Calculated properties

5-layer stack of WS2 in AbA CaC BcB CbC BcB stacking, stacking notation starts at the bottom, capitals mark anions by HSE06-D3(BJ) on r2SCAN+rVV10 geometries (remark: not checked against measurements) => electrostatic potential jump from the vacuum below to the vacuum above 98.6 mV, out-of-plane 2D polarization (positive upward) 0.873 pC/m
a bilayer of α-In2Se3 (fourfold side down) on α-In2Se3 (fourfold side up) in AcBbA BcCaB stacking, under a vertical pressure of 1 GPa, sites lettered from the bottom, anions in capitals by HSE06-D3(BJ) on r2SCAN+rVV10 geometries (remark: not checked against measurements; a layer's own planes slip at some shifts, so it may keep its form only by symmetry) => electrostatic potential jump from the vacuum below to the vacuum above -0.1 mV
a parallel bilayer of H-MoTe2 in AbA BcB stacking, at +4% biaxial strain, sites lettered from the bottom, anions in capitals by optB86b-vdW (remark: not checked against measurements) => electrostatic potential jump from the vacuum below to the vacuum above -75.8 mV, in-plane rigid-layer mode frequency 17.3 cm-1, rigid-layer breathing mode frequency 25.5 cm-1, energy spacing between the highest and second-highest valence bands at K 87 meV, site-averaged interlayer electrostatic potential difference φ_upper − φ_lower -73.5 mV
bilayer of H-WSTe (Te-W-S from the bottom) on MoSe2 in AbA AcA stacking, atomic planes listed from the bottom, A/B/C for anions, layers strained to share one in-plane unit cell by HSE06-D3(BJ) on r2SCAN+rVV10 geometries (remark: not checked against measurements) => electrostatic potential jump from the vacuum below to the vacuum above -1451.8 mV